Crystal & Space group & Functional & Remark & Average linear thermal expansion coefficient at 300 K [ppm/K] & Mean Gruneisen parameter ⟨γ⟩ (300 K) \\
\hline
magnesium copper silver antimonide (Mg4CuAg3Sb4) & P-43m, cubic & DFT-r2SCAN & doubtful: differences from other cells or methods may come from unequal k-meshes, smearings or other settings & 16.91 & 1.901 \\